* In3 Na3 O8 Sn1 in R3̄m: DFT (r2SCAN) average Bader volume of Na 8.3 Å3, average Bader volume of In 12.1 Å3, average Bader volume of Sn 10.0 Å3, average Bader volume of O 15.7 Å3
* As2 Ir1 La1 in Cmcm: DFT (r2SCAN) Drude plasma frequency 4.13 eV, Fermi velocity vF (rms) 6.92 ×10⁵ m/s, λ × ρ0 20.9 ×10⁻¹⁶ Ω m², ωp,min 2.47 eV, maximum Drude plasma frequency 5.13 eV, resistivity–mean free path product along the best axis 15.5 ×10⁻¹⁶ Ω m²
* Dy1 Er2 Li3 Te6 in C2/m: r²SCAN+rVV10 shifted to the HSE06 gap n∞ 2.76, electronic contribution to the dielectric constant 7.63, real refractive index (589 nm) 3.12, birefringence in the long-wavelength limit 0.136, birefringence (λ = 589 nm) 0.262, direct absorption onset at α = 1 μm⁻¹ 2.86 eV
* P2 Sr1 Zn2 in P3̄m1: DFT (r2SCAN) bandgap pressure coefficient αP -14.2 meV/GPa, calculated ∂Eg/∂(ln V) 1.00 eV, calculated hydrostatic deformation potential of the lowest direct gap (dE/d ln V) -2.58 eV, bulk modulus (K) 70.2 GPa
* Fe(IO3)3 in P63: DFT (r2SCAN) average Bader volume of Fe 7.6 Å3, average Bader volume of I 16.7 Å3, average Bader volume of O 15.3 Å3
* Cd(C2H6OS)2(SCN)2 in P-1: r²SCAN+rVV10 number of 2p electrons per nitrogen atom in filled states 3.8, centre of gravity of the occupied N 2p states with respect to the top of the valence band -3.22 eV, number of 1s electrons per hydrogen atom in filled states 0.6, centre of gravity of the occupied H 1s states with respect to the top of the valence band -5.21 eV, number of 4d electrons per cadmium atom in filled states 10, centre of gravity of the occupied Cd 4d states with respect to the top of the valence band -6.79 eV
* Ca2 H1 N1 in Fd3̄m: GW (G0W0 from r²SCAN) calculated smallest direct gap 2.91 eV, renormalisation factor Z at the valence-band maximum 0.73, Z_CBM 0.80
* Cl1 O18 Ru6 Sr4 in I23: DFT (r2SCAN) formation energy per atom -1.8 eV/atom
* Rb2K3Br5 in C2/m: r²SCAN+rVV10 effective electron mass in the b direction 0.39 mₑ, me* along a 0.42 mₑ, out-of-plane (⊥ ab) electron effective mass m* 0.43 mₑ
* Ga2 La1 Zr2 in I4/mmm: DFT (r2SCAN) spectral reflectance R(λ) at 450 nm 46 %, spectral reflectance R(λ) at 550 nm 49 %, spectral reflectance R(λ) at 633 nm 42 %, spectral reflectance R(λ) at 650 nm 42 %
* Au8 Y1 in I4/mmm: DFT (r2SCAN) Drude plasma frequency 5.22 eV, Fermi velocity vF (rms) 7.71 ×10⁵ m/s, λ × ρ0 14.8 ×10⁻¹⁶ Ω m², ωp,min 4.73 eV, maximum Drude plasma frequency 6.09 eV, resistivity–mean free path product along the best axis 11.7 ×10⁻¹⁶ Ω m²
* Cl6 Cs2 Ir1 Rb1 in Fm3̄m: r²SCAN+rVV10 number of 5p electrons per cesium atom in filled states 6.0, centre of gravity of the occupied Cs 5p states with respect to the top of the valence band -7.54 eV, number of 4p electrons per rubidium atom in filled states 6.0, centre of gravity of the occupied Rb 4p states with respect to the top of the valence band -10.18 eV, number of 5d electrons per iridium atom in filled states 7.4, centre of gravity of the occupied Ir 5d states with respect to the top of the valence band -2.08 eV
* S1 Sc2 in P6₃/mmc: DFT (r2SCAN) CIELAB lightness 68, CIELAB a* -2, CIELAB yellow-blue coordinate b* 15, chroma in the CIE L*a*b* colour space 15
* Ru1 Si2 Ti6 in P6̄2m: DFT (r2SCAN) average Ti Bader charge 1.04 e, average Ru Bader charge -2.36 e, average Si Bader charge -1.94 e
* Ag2 Eu1 In4 Na1 in Amm2: DFT (r2SCAN) average Bader volume of Na 10.0 Å3, average Bader volume of Eu 21.8 Å3, average Bader volume of Ag 25.1 Å3, average Bader volume of In 28.2 Å3
* C₉H₆CrO₃ in P2₁/m: r²SCAN+rVV10 compression modulus 13 GPa